Computed values

Calculations on a neutral H interstitial in α-TiCl3 (R-3) (32-atom cell, Ti-rich) with PET-OMat-S (machine-learned potential) (remark: doubtful: it includes the strain energy of another functional's geometry) yield a defect formation enthalpy ΔHf of 0.83 eV.
Calculations on a neutral hydrogen interstitial in GaAl2N3 (Cm, No. 8) (24-atom cell, chemical potentials of the pure elements) with PET-OMat-S (machine-learned potential) yield a defect formation enthalpy ΔHf of 2.54 eV.
With GGA-PBE, we obtain for a neutral ruthenium-on-nickel antisite defect in RuNiAl3 (I4mm, No. 107) (25-atom cell, chemical potentials of the pure elements) (remark: doubtful: it includes the strain energy of another functional's geometry) a defect formation enthalpy ΔHf of -0.18 eV.
Calculations on a neutral platinum-on-zirconium antisite defect in Zr3PtS8 (R-3m, No. 166) (24-atom cell, chemical potentials of the pure elements) with SevenNet-l3i5+D3(BJ) (machine-learned potential) yield a defect formation enthalpy ΔHf of 3.74 eV.
Calculations on a neutral sulfur monovacancy (site 5 of 5) in ordered SnS1.25Se0.75 (P1, No. 1) (24-atom cell, chemical potentials of the pure elements) with PET-OMat-S (machine-learned potential) (remark: doubtful: it includes the strain energy of another functional's geometry) yield a defect formation enthalpy ΔHf of 1.26 eV.
Calculations on a neutral Cu interstitial in Si5C4Ge (Cm) (30-atom cell, from the pure elements) with r²SCAN yield a defect formation enthalpy ΔHf of 3.77 eV.
Calculations on a neutral O vacancy (site 1 of 6) in HfZr3O8 (Pmm2) (24-atom cell, from the pure elements) with MACE-MPA-0 (machine-learned potential) yield a defect formation enthalpy ΔHf of 5.79 eV.
With GGA-PBE, we obtain for a neutral zirconium-on-germanium antisite defect in ordered Hf0.5Zr0.5GeO4 (P422, No. 89) (24-atom cell, chemical potentials of the pure elements) (remark: doubtful: it includes the strain energy of another functional's geometry) a defect formation enthalpy ΔHf of -4.60 eV.
Calculations on a neutral tungsten-on-tellurium antisite defect (site 3 of 4) in ordered W0.25Mo0.75Te2 (P-6m2, No. 187) (36-atom cell, chemical potentials of the pure elements) with r²SCAN (remark: doubtful: it includes the strain energy of another functional's geometry) yield a defect formation enthalpy ΔHf of 4.88 eV.
With PET-OMat-S (machine-learned potential), we obtain for a neutral Sn vacancy in Ca3SnH2 (Cmcm) (24-atom cell, from the pure elements) a defect formation enthalpy ΔHf of 2.95 eV.
Calculations on a neutral tellurium monovacancy (next to 3 Sb) in BiSb3S3Te3 (Cm, No. 8) (30-atom cell, chemical potentials of the pure elements) with SevenNet-l3i5+D3(BJ) (machine-learned potential) yield a defect formation enthalpy ΔHf of 0.95 eV.
Calculations on a neutral tantalum monovacancy (site 2 of 2) in LuScTa2O8 (C2, No. 5) (24-atom cell, chemical potentials of the pure elements) with GGA-PBE yield a defect formation enthalpy ΔHf of 16.59 eV.
Calculations on a neutral Pd interstitial in half-Heusler YPdSb (F-43m) (24-atom cell, from the pure elements) with rVV10 (remark: doubtful: it includes the strain energy of another functional's geometry) yield a defect formation enthalpy ΔHf of 0.50 eV.
Calculations on a neutral cadmium monovacancy in ordered Mg0.5Cd0.5S (P3m1, No. 156) (36-atom cell, chemical potentials of the pure elements) with GGA-PBEsol yield a defect formation enthalpy ΔHf of 4.36 eV.
Calculations on a neutral selenium monovacancy in ordered MoSe0.5Te1.5 (P3m1, No. 156) (24-atom cell, chemical potentials of the pure elements) with SevenNet-0 (machine-learned potential) (remark: doubtful: it includes the strain energy of another functional's geometry) yield a defect formation enthalpy ΔHf of 2.82 eV.
With MACE-MPA-0+D3(BJ) (machine-learned potential), we obtain for a neutral As vacancy in CuAu-ordered Ga2PAs (P-4m2) (under +1% of biaxial strain in the (001) plane, 32-atom cell, from the pure elements) a defect formation enthalpy ΔHf of 2.80 eV.